Calculated properties

formula  system  theory  remark  result
dimer-reconstructed Si(100)-(2×1) surface with each dimer atom capped by one F  etch step (*Ge)2(*GeF)SiF + HF(g) → (*Ge)2SiF2 + *GeHF (HF breaking the Si-Ge dimer bond; Ge in place of three of the site's Si neighbours), surface area of 1.18 nm² per cell  transition-state theory on RPBE//r²SCAN+rVV10  r2SCAN+rVV10 missed its lab check on barriers  log10 of the pseudo-first-order rate constant in s⁻¹ per free site, from the gas at 1 Torr and 25 °C -18.3; log10 of the pseudo-first-order rate constant in s⁻¹ per free site, from the gas at 1 Torr and 250 °C -9.1; log10 of the pseudo-first-order rate constant in s⁻¹ per free site, from the gas at 1 Torr and 600 °C -4.2
clean GaP(110)  reaction AsH3(g) → AsH2* + H* (dissociative adsorption; AsH2 goes to the Ga atom and H to the P atom) at two bonded surface atoms (bare Ga and bare P), 1.25 nm² cell  transition-state theory on HSE06-D3(BJ)//r²SCAN+rVV10  r2SCAN+rVV10 missed its lab check on barriers  log_10 r for barrier crossing from the gas phase (r in s⁻¹ per unoccupied site, p = 1 Torr, T = 400 °C) 0.7; log_10 r for barrier crossing from the gas phase (r in s⁻¹ per unoccupied site, p = 1 Torr, T = 550 °C) 1.1; log_10 r for barrier crossing from the gas phase (r in s⁻¹ per unoccupied site, p = 1 Torr, T = 700 °C) 1.5; base-10 logarithm of the forward reaction rate constant (s⁻¹) from the adsorbed complex at 400 °C 4.8; base-10 logarithm of the forward reaction rate constant (s⁻¹) from the adsorbed complex at 550 °C 6.2; base-10 logarithm of the forward reaction rate constant (s⁻¹) from the adsorbed complex at 700 °C 7.3
bare (10-10) surface of GaN  etch step *NH + HF(g) → F (on 1 Ga) + *NH-H (HF splitting its H-F bond; once the site has reacted with 1 HF), simulation cell of 0.99 nm²  transition-state theory on RPBE//r²SCAN+rVV10  not checked against measurements; a higher saddle may lie on the way  common logarithm of the rate in s⁻¹ per empty site for crossing the barrier from the gas at 1 Torr and 250 °C 0.5; common logarithm of the rate in s⁻¹ per empty site for crossing the barrier from the gas at 1 Torr and 600 °C 1.4; log10 k (k in s⁻¹, reaction from the adsorbed state, 25 °C) -1.6; log10 k (k in s⁻¹, reaction from the adsorbed state, 250 °C) 4.7; log10 k (k in s⁻¹, reaction from the adsorbed state, 600 °C) 8.1
clean Si(001)-(2×1)  reaction SiH2Cl2(g) → SiHCl2* + H* (dissociative adsorption; SiHCl2 goes to the C atom and H to the Si atom) at the two atoms of one dimer (bare Si and bare C), A = 2.36 nm² per surface cell  transition-state theory on rev-vdW-DF2//r²SCAN+rVV10  r2SCAN+rVV10 missed its lab check on barriers  lg(r/s⁻¹) per free surface site, gas → TS, 1 Torr, 400 °C 2.3; lg(r/s⁻¹) per free surface site, gas → TS, 1 Torr, 600 °C 2.1; lg(r/s⁻¹) per free surface site, gas → TS, 1 Torr, 800 °C 2.1; lg(r/s⁻¹) per free surface site, gas → TS, 1 Torr, 1000 °C 2.0; log10 of the surface reaction rate constant in s⁻¹, starting from the adsorbed state, at 400 °C 9.6; log10 of the surface reaction rate constant in s⁻¹, starting from the adsorbed state, at 600 °C 10.1
H-terminated Si0.5Ge0.5(100)-(2×1) with one H per dimer atom  etch step (*Ge)(*GeH)(*Si)SiH + H2O(g) → (*Ge)(*GeH)SiH(OH) + *SiH (H2O breaking the Si-Si back bond), 1.22 nm² surface cell, reaction at Si breaking its 2.36 Å bond, initial-state bond distances 1.49 Å (H), 2.36 Å (Si), 2.40 Å (Ge) and 2.45 Å (Ge)  transition-state theory on r²SCAN+rVV10  this method missed its lab check on barriers; one random arrangement of the alloy  common logarithm of the rate in s⁻¹ per empty site for crossing the barrier from the gas at 1 Torr and 25 °C -19.2; common logarithm of the rate in s⁻¹ per empty site for crossing the barrier from the gas at 1 Torr and 250 °C -10.0; common logarithm of the rate in s⁻¹ per empty site for crossing the barrier from the gas at 1 Torr and 600 °C -4.9; log10 k (k in s⁻¹, reaction from the adsorbed state, 25 °C) -13.6; log10 k (k in s⁻¹, reaction from the adsorbed state, 250 °C) -3.1
β-Si3N4(0001) with 6.0 surface NH2 and 6.0 surface NH species per square nanometre  reaction N-SiH2Cl* + N2H4 → N-SiH2(NHNH2)* + HCl (co-reactant's ligand exchange; following N-H* + SiH2Cl2 → N-SiH2Cl* + HCl; the grafted Si is bonded to one NH of the surface), A = 1.50 nm² per surface cell  transition-state theory on ωB97M-V//r²SCAN+rVV10  r2SCAN+rVV10 missed its lab check on barriers; the products lie above the transition state  lg(r/s⁻¹) per free surface site, gas → TS, 1 Torr, 100 °C -2.3; lg(r/s⁻¹) per free surface site, gas → TS, 1 Torr, 200 °C -1.7; lg(r/s⁻¹) per free surface site, gas → TS, 1 Torr, 300 °C -1.4; lg(r/s⁻¹) per free surface site, gas → TS, 1 Torr, 400 °C -1.1; log10 of the surface reaction rate constant in s⁻¹, starting from the adsorbed state, at 100 °C 3.4; log10 of the surface reaction rate constant in s⁻¹, starting from the adsorbed state, at 200 °C 5.0
hydroxylated ZrO2 (monoclinic) (-111), 4.5 bridging OH/nm^2  reaction O-Hf(C5H5)(NMe2)2* + H2O → O-Hf(C5H5)(NMe2)(OH)* + HNMe2 (co-reactant's ligand exchange; following O-H* + HfCp(NMe2)3 → O-Hf(C5H5)(NMe2)2* + HNMe2; the grafted Hf is bonded to two O of the surface), A = 1.33 nm² per surface cell  transition-state theory on RPBE//r²SCAN+rVV10  r2SCAN+rVV10 missed its lab check on barriers; a higher saddle may lie on the way; the barrier may be largely the molecule's release from another site  lg(r/s⁻¹) per free surface site, gas → TS, 1 Torr, 200 °C -4.0; lg(r/s⁻¹) per free surface site, gas → TS, 1 Torr, 300 °C -3.1; lg(r/s⁻¹) per free surface site, gas → TS, 1 Torr, 400 °C -2.5; log10 of the surface reaction rate constant in s⁻¹, starting from the adsorbed state, at 100 °C -1.3; log10 of the surface reaction rate constant in s⁻¹, starting from the adsorbed state, at 200 °C 1.7; log10 of the surface reaction rate constant in s⁻¹, starting from the adsorbed state, at 300 °C 3.6
Ge(001)-(2×1) with all other surface sites capped by H  reaction B(CH3)3(g) → B(CH3)2* + CH3* (dissociative adsorption) at the two atoms of one dimer (bare Ge and bare Ge), A = 2.56 nm² per surface cell  transition-state theory on rev-vdW-DF2//r²SCAN+rVV10  r2SCAN+rVV10 missed its lab check on barriers  lg(r/s⁻¹) per free surface site, gas → TS, 1 Torr, 300 °C -2.0; lg(r/s⁻¹) per free surface site, gas → TS, 1 Torr, 400 °C -1.7; lg(r/s⁻¹) per free surface site, gas → TS, 1 Torr, 500 °C -1.4; log10 of the surface reaction rate constant in s⁻¹, starting from the adsorbed state, at 300 °C 5.8; log10 of the surface reaction rate constant in s⁻¹, starting from the adsorbed state, at 400 °C 6.4; log10 of the surface reaction rate constant in s⁻¹, starting from the adsorbed state, at 500 °C 6.9
clean (110) InP  reaction H2O(g) → OH* + H* (dissociative adsorption; OH goes to the In atom and H to the P atom) at two top atoms that surface each other across a trough (bare In and bare P), in-plane supercell area of 1.47 nm²  transition-state theory on r²SCAN+rVV10  this method missed its lab check on barriers  log_10 r for barrier crossing from the gas phase (r in s⁻¹ per unoccupied site, p = 1 Torr, T = 400 °C) 3.8; log_10 r for barrier crossing from the gas phase (r in s⁻¹ per unoccupied site, p = 1 Torr, T = 550 °C) 3.6; log_10 r for barrier crossing from the gas phase (r in s⁻¹ per unoccupied site, p = 1 Torr, T = 700 °C) 3.5; base-10 logarithm of the forward reaction rate constant (s⁻¹) from the adsorbed complex at 400 °C 7.3; base-10 logarithm of the forward reaction rate constant (s⁻¹) from the adsorbed complex at 550 °C 8.3; base-10 logarithm of the forward reaction rate constant (s⁻¹) from the adsorbed complex at 700 °C 9.1
β-ZrF4(100)  ligand transfer F* + GeCl4 → Cl* + GeFCl3, which hands Cl to a top Zr atom (originally bonded to 6 F), 1.54 nm² cell  transition-state theory on RPBE//r²SCAN+rVV10  r2SCAN+rVV10 missed its lab check on barriers; the products lie above the transition state  log10 of the pseudo-first-order rate constant in s⁻¹ per free site, from the gas at 1 Torr and 150 °C -17.7; log10 of the pseudo-first-order rate constant in s⁻¹ per free site, from the gas at 1 Torr and 250 °C -14.3; log10 of the pseudo-first-order rate constant in s⁻¹ per free site, from the gas at 1 Torr and 350 °C -12.0
SiO2(101) surface in the α-cristobalite phase with a silanol number of 4.9 OH/nm² (single silanols)  etch step (*O)3Si(OCH3) + HF(g) → (*O)2SiF(OCH3) + *OH (HF breaking the Si-O back bond), simulation cell of 1.63 nm²  transition-state theory on HSE06-D3(BJ)//r²SCAN+rVV10  r2SCAN+rVV10 missed its lab check on barriers  common logarithm of the rate in s⁻¹ per empty site for crossing the barrier from the gas at 1 Torr and 250 °C -7.1; common logarithm of the rate in s⁻¹ per empty site for crossing the barrier from the gas at 1 Torr and 600 °C -3.3; log10 k (k in s⁻¹, reaction from the adsorbed state, 25 °C) -15.3; log10 k (k in s⁻¹, reaction from the adsorbed state, 250 °C) -3.3; log10 k (k in s⁻¹, reaction from the adsorbed state, 600 °C) 3.1
fluorinated bixbyite In2O3(111) with 3.4 F/nm²  ligand transfer F* + SOCl2 → Cl* + SOFCl, which hands Cl to a top In atom (originally bonded to 3 O and 3 F), surface area of 1.78 nm² per cell  transition-state theory on RPBE//r²SCAN+rVV10  r2SCAN+rVV10 missed its lab check on barriers; a higher saddle may lie on the way; the barrier may be largely the molecule's release from another site; the products lie above the transition state  log10 of the pseudo-first-order rate constant in s⁻¹ per free site, from the gas at 1 Torr and 150 °C -17.2; log10 of the pseudo-first-order rate constant in s⁻¹ per free site, from the gas at 1 Torr and 250 °C -13.9; log10 of the pseudo-first-order rate constant in s⁻¹ per free site, from the gas at 1 Torr and 350 °C -11.6